Compound & Space group & System & Theory & Remark & Result \\
\hline
Al$_2$YErO$_6$ & Pmc2$_1$ & - & r2SCAN & - & volume per atom 10.1 Å^3/atom \\
LiNiSbO4 & Imma & - & r²SCAN+U & - & bulk modulus K 114 GPa \\
(01$\bar{1}$2)-oriented α-Ta$_2$C surface & P$\bar{3}$m1 & - & r2SCAN & - & surface energy γ 3.15 J/m2 \\
PrNd6Se8 & Fm-3m & - & r²SCAN+rVV10 & - & volume per atom 27.9 Å^3/atom \\
(110)-oriented CrYB$_4$ surface & Pbam & - & r2SCAN & - & surface energy γ 2.98 J/m2 \\
LaZn5 & P6/mmm & - & r2SCAN & - & ρ(300 K) for 8 nm × 8 nm wire (r2SCAN, SOC-corrected where applicable) 32.2 μΩ cm; electron transport relaxation time τ$_{tr}$ at room temperature (Drude model, r2SCAN, incl. any SOC correction) 8.5 fs; phonon contribution to the electrical resistivity at 77 K (Ziman formula) 6.09 μΩ cm; r2SCAN plasma energy including any spin-orbit correction 4.32 eV; temperature coefficient of the phonon-limited resistivity at room temperature (r2SCAN, with any spin-orbit correction) 0.347 % per K; resistivity along the most resistive direction divided by that along the least resistive (r²SCAN, any spin-orbit correction included) 1.71 \\
ordered MgTe$_{0.5}$Se$_{0.5}$ & R3m & - & HSE06 & - & theoretical minimum direct energy gap 2.61 eV \\
Y$_2$PPo & I4$_1$/amd & spin-orbit: if heavy & the Boltzmann equation for a metal (r²SCAN, scaled by Ziman's formula, with PBEsol's spin-orbit correction) & - & phonon contribution to the resistivity at 77 K from Ziman's formula with the r2SCAN functional and any spin-orbit coupling (SOC) correction 9.58 μΩ cm \\
TiSc$_2$O$_5$ & Cmc2$_1$ & - & r2SCAN & - & lattice thermal conductivity along the a axis at room temperature from the Boltzmann transport equation with r2SCAN 9.47 W/mK; lattice thermal conductivity along the b axis at room temperature (BTE, r2SCAN) 7.71 W/mK; phonon thermal conductivity along the c axis at room temperature from r2SCAN Boltzmann transport calculations 9.35 W/mK; phonon mean free path at 50% cumulative lattice thermal conductivity at room temperature (BTE, r2SCAN) 49.9 nm; isotopically pure average lattice thermal conductivity at room temperature (r2SCAN, BTE) 8.86 W/mK; 4-phonon to total scattering rate ratio for heat-carrying modes (phonon BTE, r2SCAN, 300 K) 8.4 % \\
Ba2Zn2As3 & C2/m & - & r2SCAN & - & shear modulus G 32 GPa; modulus of elasticity 78 GPa \\
Au$_3$Sr$_2$As & Fmmm & - & r²SCAN+rVV10 & - & shear modulus G 24 GPa; modulus of elasticity 64 GPa \\
LaSiBO$_5$ & P3$_1$ & - & an optimally tuned hybrid (PBE-based) & - & optimally tuned short-range exact-exchange fraction 32.8 %; mean-square spread of the Wannier orbital chosen for optimal tuning 0.99 Å² \\
Hf3P & P42/n & - & r2SCAN & - & bulk modulus K 146 GPa \\
arsenopyrite-type RuSbTe & P21/c & - & r²SCAN+rVV10 & - & E$_f$ -0.37 eV per atom \\
Zr4AlN2 & Cmcm & - & Meep, on r²SCAN & - & image contrast of the mask's dense lines 96.1 %; mask-induced best-focus difference between two pitches 5.7 nm \\
Ta$_7$YO$_{19}$ & P$\bar{6}$c2 & - & r2SCAN & - & theoretical Kane energy at the minimum direct band gap 0.00 eV \\
SiSe & Cmc21 & - & r²SCAN with independent particles and HSE06's gap & - & polarization anisotropy of the absorption onset 1.23 eV; high-frequency dielectric constant ε$_∞$ in the independent-particle approximation 7.74; maximum theoretical power conversion efficiency (PCE) of a solar absorber layer 30 nm thick 7.57 %; absorption coefficient at 589 nm 4.89 per μm \\
rhombohedral LiSe₂Sm & R-3m, No. 166 & - & HSE06 & 4f levels left out & theoretical band-gap energy 2.18 eV \\
FeMn$_3$S$_6$ & P1 & temperature: 300 & r2SCAN & - & 4ph share of heat-carrying phonon scattering at room temperature in r2SCAN 16.3 %; phonon mean free path at 50% cumulative lattice thermal conductivity at room temperature (BTE, r2SCAN) 17.5 nm \\
(001)-oriented PtSc$_3$Si$_3$ surface & Pnma & - & r2SCAN & - & surface energy γ 1.64 J/m2 \\
Hf3C2O & C2/m & - & r²SCAN+rVV10 & - & bulk modulus K 236 GPa \\
CrB-type NiHf & - & - & r2SCAN & - & volume per atom 16.0 Å^3/atom \\
Mo$_4$VSi$_3$ & I4/mcm & - & r2SCAN & - & volume per atom 13.9 Å^3/atom \\
(105)-oriented Mg$_2$BaO$_3$ surface & Immm & - & r2SCAN & - & surface energy γ 1.12 J/m2 \\
Co$_4$ZrSc$_5$ & P4/mmm & - & r²SCAN, with independent particles & - & film extinction coefficient at 193 nm 2.01; thin-film refractive index (n) at λ = 193 nm 1.02; thickness needed to block 193 nm light to OD 3 56 nm \\
TaCu$_3$TeS$_3$ & R3m & - & r²SCAN+rVV10 with independent particles and HSE06's gap, at long wavelengths & - & Δn(ω→0) in the IPA 0.094; long-wavelength refractive index (IPA) 2.65 \\
Zr$_2$La$_2$O$_5$Se$_2$ & I4/mmm & - & r2SCAN & - & density 5.60 g/cc; ΔE vs. competing phases 15 meV per atom; E$_{coh}$ per atom 6.83 eV per atom \\
NaAs & P2$_1$/c & - & r²SCAN+rVV10 & - & volume per atom 23.0 Å^3/atom \\
Cd$_4$ErSr & P6/mmm & wavelength: 633, thickness: 10 & r2SCAN & - & minimum plasma frequency over polarization directions 3.58 eV; ω$_p$,mid/ω$_p$,max (principal values) 1; reflectance at 633 nm 56 %; plasmonic figure of merit −ε′/ε″ at 633 nm 0.36; color coordinate L* 75; CIE a* 3 \\
(201)-oriented Ti$_8$ON$_3$ surface & Cmmm & - & r2SCAN & - & WF 3.20 eV \\
VTiO$_3$ & R3c & - & Meep, on r²SCAN+U with the gap of HSE06 & - & wire-grid extinction ratio (ER) at λ = 248 nm 9.9 dB; TM transmittance of the wire-grid polarizer at 248 nm 70 % \\
Ag2ZnSiS4 & I-4 & temperature: 300, mass of: S, mass: 127.6 & Boltzmann equation in r²SCAN+rVV10, with S's mass set to 127.6 & - & directionally averaged κ$_L$ at room temperature from the r2SCAN phonon BTE with one element's mass altered 0.66 W/mK; largest eigenvalue of κ$_{lat}$ (r2SCAN, phonon BTE, T = 300 K, one element's mass altered) 0.73 W/mK; smallest principal component of the lattice thermal conductivity tensor at room temperature from the Boltzmann transport equation with r²SCAN and a modified mass for one element 0.53 W/mK; κ$_{lat}$ anisotropy ratio (max/min) at room temperature from the r2SCAN phonon BTE with mass substitution on a single element 1.38; direction-averaged κ$_L$ at room temperature without isotope scattering (r2SCAN phonon BTE, modified atomic mass for one element) 0.68 W/mK; mean phonon Γ/ω at room temperature (r2SCAN BTE, atomic mass of one species altered) 5.04 % \\